First-principles data

r2SCAN gives an O vacancy holding one H in amorphous InGaZnO4 of low density (5.24 g/cm³) (charge +1, with H bonded to Ga at 1.57 Å, and 2.76 Å from the nearest O) (remark: a learned potential made the glass; this method's wavenumbers just missed their lab check) a highest harmonic wavenumber of H of 1865 cm-1 and a Bader charge of H of -0.40 e.
r2SCAN gives H interstitial in amorphous In-Ga-Zn-O (In:Ga:Zn = 3:2:1) (one H–Zn bond (1.85 Å) and one H–In bond (1.87 Å), first O neighbour of H at 2.51 Å, defect in the -1 charge state) (remark: a learned potential made the glass; this method's wavenumbers just missed their lab check) a highest harmonic wavenumber of H of 1332 cm-1 and a Bader charge of H of -0.46 e.
r2SCAN predicts that an O vacancy holding one H in amorphous In-Ga oxide (In:Ga = 1:2) (charge +1, with H bonded to In at 1.83 Å, Ga at 2.08 Å, and 2.44 Å from the nearest O) (remark: a learned potential made the glass; this method's wavenumbers just missed their lab check) has a highest harmonic wavenumber of H of 1464 cm-1 and a Bader charge of H of -0.47 e.
r2SCAN gives one H atom captured by and sitting in an O vacancy of amorphous Ga<sub>2</sub>O<sub>3</sub> (q = +1, H–Ga = 1.68 and 1.71 Å, nearest O at 2.48 Å from H) (remark: a learned potential made the glass; this method's wavenumbers just missed their lab check) a highest harmonic wavenumber of H of 1690 cm-1 and a Bader charge of H of -0.49 e.
r2SCAN gives one H substituting for O in amorphous In-Ga-Zn oxide (In:Ga:Zn = 1:1:2) (q = -1, H–Zn = 1.64 and 1.79 Å, nearest O at 2.58 Å from H) (remark: a learned potential made the glass; this method's wavenumbers just missed their lab check) a highest harmonic wavenumber of H of 1506 cm-1 and a Bader charge of H of -0.44 e.
r2SCAN gives an H-occupied O vacancy in amorphous Sn-Zn oxide with Sn:Zn = 1:2 (q = +1, H–Sn = 1.82 and 2.18 Å, nearest O at 2.67 Å from H) (remark: a learned potential made the glass; this method's wavenumbers just missed their lab check) a highest harmonic wavenumber of H of 1468 cm-1 and a Bader charge of H of -0.44 e.
r2SCAN gives H interstitial in amorphous In-Ga-Zn-O (In:Ga:Zn = 1:4:1) (one H–Ga bond (1.59 Å) and one H–Zn bond (1.80 Å), first O neighbour of H at 2.50 Å, defect in the -1 charge state) (remark: a learned potential made the glass; this method's wavenumbers just missed their lab check) a highest harmonic wavenumber of H of 1931 cm-1 and a Bader charge of H of -0.45 e.
r2SCAN predicts that H interstitial in an amorphous In-Ga mixed oxide (In:Ga = 2:1 by moles of metal) (-1 charge state, H coordinated by three In (1.85, 2.05, 2.13 Å) and 2.39 Å from the closest O) (remark: a learned potential made the glass; this method's wavenumbers just missed their lab check) has a highest harmonic wavenumber of H of 1470 cm-1 and a Bader charge of H of -0.47 e.
r2SCAN gives H interstitial in an amorphous In-W mixed oxide (In:W = 14:1 by moles of metal) (q = -1, H–In = 1.96 and 1.99 Å, nearest O at 2.60 Å from H) (remark: a learned potential made the glass; this method's wavenumbers just missed their lab check) a highest harmonic wavenumber of H of 1335 cm-1 and a Bader charge of H of -0.48 e.
r2SCAN gives H interstitial in an amorphous In-Ga mixed oxide (In:Ga = 1:1 by moles of metal) (Ga-bound H in charge state -1, bond length 1.56 Å, min. H···O separation 2.43 Å) (remark: a learned potential made the glass; this method's wavenumbers just missed their lab check) a highest harmonic wavenumber of H of 1939 cm-1 and a Bader charge of H of -0.41 e.
r2SCAN predicts that one H substituting for O in amorphous In-Ga-Zn oxide (In:Ga:Zn = 10:1:1) (one H–Zn bond (1.54 Å) and one H–Ga bond (1.83 Å), first O neighbour of H at 2.22 Å, defect in the -1 charge state) (remark: a learned potential made the glass; this method's wavenumbers just missed their lab check) has a highest harmonic wavenumber of H of 1958 cm-1 and a Bader charge of H of -0.42 e.
r2SCAN gives an H-occupied O vacancy in amorphous Ga-Zn oxide with Ga:Zn = 1:5 (one H–Ga bond (1.61 Å) and one H–Zn bond (1.76 Å), first O neighbour of H at 2.78 Å, defect in the +1 charge state) (remark: a learned potential made the glass; this method's wavenumbers just missed their lab check) a highest harmonic wavenumber of H of 1736 cm-1 and a Bader charge of H of -0.42 e.
r2SCAN predicts that one H substituting for O in amorphous In-Ga-Zn oxide (In:Ga:Zn = 2:1:3) (one H–Ga bond (1.68 Å) and one H–Zn bond (2.01 Å), first O neighbour of H at 2.77 Å, defect in the +1 charge state) (remark: a learned potential made the glass; this method's wavenumbers just missed their lab check) has a highest harmonic wavenumber of H of 1398 cm-1 and a Bader charge of H of -0.48 e.
r2SCAN gives an O vacancy holding one H in amorphous In-Ga-Zn oxide (In:Ga:Zn = 2:1:2) (charge +1, with H bonded to Zn at 1.63 Å, In at 1.88 Å, and 2.56 Å from the nearest O) (remark: a learned potential made the glass; this method's wavenumbers just missed their lab check) a highest harmonic wavenumber of H of 1791 cm-1 and a Bader charge of H of -0.44 e.
r2SCAN gives H interstitial in amorphous In-Ga-Zn-O (In:Ga:Zn = 2:1:1) (q = -1, H–In = 1.88 and 1.93 Å, nearest O at 2.52 Å from H) (remark: a learned potential made the glass; this method's wavenumbers just missed their lab check) a highest harmonic wavenumber of H of 1546 cm-1 and a Bader charge of H of -0.45 e.
r2SCAN predicts that interstitial H in amorphous In-Zn oxide (In:Zn = 1:2) (charge -1, with H bonded to Zn at 1.67 Å, Zn at 1.96 Å, In at 1.96 Å, and 2.34 Å from the nearest O) (remark: a learned potential made the glass; this method's wavenumbers just missed their lab check) has a highest harmonic wavenumber of H of 1477 cm-1 and a Bader charge of H of -0.44 e.
r2SCAN predicts that an H-occupied O vacancy in amorphous In-Zn oxide with In:Zn = 1:1 (q = +1, H–In = 1.76 and 2.44 Å, nearest O at 2.39 Å from H) (remark: a learned potential made the glass; this method's wavenumbers just missed their lab check) has a highest harmonic wavenumber of H of 1635 cm-1 and a Bader charge of H of -0.38 e.
r2SCAN gives interstitial H in non-crystalline In<sub>2</sub>O<sub>3</sub> (q = -1, H–In = 1.83 and 2.23 Å, nearest O at 2.67 Å from H) (remark: a learned potential made the glass; this method's wavenumbers just missed their lab check) a highest harmonic wavenumber of H of 1420 cm-1 and a Bader charge of H of -0.45 e.
r2SCAN predicts that H interstitial in amorphous In-Ga-Sn-O (In:Ga:Sn = 4:1:1) (q = -1, H–In = 1.77 and 2.36 Å, nearest O at 2.26 Å from H) (remark: a learned potential made the glass; this method's wavenumbers just missed their lab check) has a highest harmonic wavenumber of H of 1626 cm-1 and a Bader charge of H of -0.39 e.
r2SCAN gives an O vacancy holding one H in amorphous In-Ga oxide (In:Ga = 1:5) (charge +1, with H bonded to Ga at 1.65 Å, In at 2.01 Å, and 2.65 Å from the nearest O) (remark: a learned potential made the glass; this method's wavenumbers just missed their lab check) a highest harmonic wavenumber of H of 1533 cm-1 and a Bader charge of H of -0.45 e.
r2SCAN gives H interstitial in an amorphous Ga-Zn mixed oxide (Ga:Zn = 5:1 by moles of metal) (q = -1, H–Ga = 1.63 and 1.65 Å, nearest O at 2.38 Å from H) (remark: a learned potential made the glass; this method's wavenumbers just missed their lab check) a highest harmonic wavenumber of H of 2082 cm-1 and a Bader charge of H of -0.46 e.
r2SCAN predicts that H interstitial in an amorphous Ga-Zn mixed oxide (Ga:Zn = 2:1 by moles of metal) (q = -1, H–Zn = 1.58 and 1.69 Å, nearest O at 2.47 Å from H) (remark: a learned potential made the glass; this method's wavenumbers just missed their lab check) has a highest harmonic wavenumber of H of 1766 cm-1 and a Bader charge of H of -0.41 e.
r2SCAN predicts that H interstitial in an amorphous In-Zn mixed oxide (In:Zn = 1:3 by moles of metal) (q = -1, H–Zn = 1.66 and 1.74 Å, nearest O at 2.53 Å from H) (remark: a learned potential made the glass; this method's wavenumbers just missed their lab check) has a highest harmonic wavenumber of H of 1427 cm-1 and a Bader charge of H of -0.43 e.
r2SCAN predicts that one H substituting for O in amorphous In-Ga-Zn oxide (In:Ga:Zn = 4:1:1) (+1 charge state, H coordinated to two Ga (1.69, 1.93 Å) and one In (2.42 Å), nearest O 2.60 Å from H) (remark: a learned potential made the glass; this method's wavenumbers just missed their lab check) has a highest harmonic wavenumber of H of 1465 cm-1 and a Bader charge of H of -0.52 e.